GaAlNAs (R3m, #160); PET-OMAD-S (machine-learned potential); lowest optical phonon at the zone centre (negative if imaginary): 57.47 cm⁻¹
hexagonal Ge<sub>2</sub>Bi<sub>2</sub>Te<sub>5</sub> (P-3m1, #164); r²SCAN+rVV10; lowest optical phonon at the zone centre (negative if imaginary): -50.24 cm⁻¹
BaNi<sub>2</sub>Ge<sub>2</sub>O<sub>7</sub> (I4/mmm, #139); SevenNet-0 (machine-learned potential) (remark: not the ground state); lowest optical phonon at the zone centre (negative if imaginary): -119.0 cm⁻¹
ZrNi2P2 (I4/mmm); HSE06; lowest optical phonon at the zone centre (negative if imaginary): 153.6 cm⁻¹
ordered In<sub>0.6</sub>Ga<sub>0.2</sub>Al<sub>0.2</sub>Sb (R3m, #160), strained +1.5% in shear between [0001] and [1-100]; PET-OMAD-S (machine-learned potential); lowest optical phonon at the zone centre (negative if imaginary): 27.09 cm⁻¹
SbGaO<sub>3</sub> (Pcca, #54); r2SCAN; lowest optical phonon at the zone centre (negative if imaginary): -98.22 cm⁻¹; mean electronic relative permittivity: 4.690; long-wavelength refractive index (mean over directions): 2.166
MgSe (P42/mnm); PBEsol; lowest optical phonon at the zone centre (negative if imaginary): 22.35 cm⁻¹; mean lattice thermal conductivity at 300 K: 6.540 W/(m K); lattice thermal conductivity across the c axis at 300 K: 5.954 W/(m K); lattice thermal conductivity along the c axis at 300 K: 7.710 W/(m K); mean lattice thermal conductivity at 300 K with a single isotope of each element: 6.752 W/(m K)
hcp Al (P6<sub>3</sub>/mmc, #194), +1.6% [0001] uniaxial strain; LDA; lowest optical phonon at the zone centre (negative if imaginary): 136.9 cm⁻¹
Ru, +1.5% [0001] uniaxial strain; EAM (force field); lowest optical phonon at the zone centre (negative if imaginary): 181.6 cm⁻¹
ordered Cs<sub>0.5</sub>K<sub>0.5</sub>CdAs<sub>0.25</sub>P<sub>0.75</sub> (Cm, #8), under 2 GPa; PBEsol; lowest optical phonon at the zone centre (negative if imaginary): 38.73 cm⁻¹
YRhZn (Cmcm, #63); PET-OMAD-S (machine-learned potential); lowest optical phonon at the zone centre (negative if imaginary): 97.27 cm⁻¹
Sc2AlO (P63/mmc); PBEsol; lowest optical phonon at the zone centre (negative if imaginary): 91.20 cm⁻¹; resistivity from phonons at 300 K (in the basal plane): 13.29 μΩ cm; resistivity from phonons at 300 K (along c): 58.00 μΩ cm; electron-phonon coupling constant λ: 0.218; electrons' mean free path at 300 K: 10.30 nm
LaYCN2O2 (P3m1), at 5 GPa; HISS+SOC; lowest optical phonon at the zone centre (negative if imaginary): 109.1 cm⁻¹
ReAlPb (I4mm, #107); PBEsol; lowest optical phonon at the zone centre (negative if imaginary): 104.2 cm⁻¹
Al<sub>7</sub>P<sub>3</sub>As<sub>2</sub>Sb<sub>2</sub> (R3m, #160); PBEsol; lowest optical phonon at the zone centre (negative if imaginary): 35.76 cm⁻¹; mean lattice thermal conductivity at 300 K: 19.38 W/(m K); lattice thermal conductivity across the c axis at 300 K: 23.60 W/(m K); mean lattice thermal conductivity at 300 K with a single isotope of each element: 19.48 W/(m K)
AgHg<sub>2</sub>GaTe<sub>4</sub> (I-42m, #121); r2SCAN; lowest optical phonon at the zone centre (negative if imaginary): 22.21 cm⁻¹; lattice thermal conductivity across the c axis at 300 K: 0.897 W/(m K); mean lattice thermal conductivity at 300 K with a single isotope of each element: 0.826 W/(m K)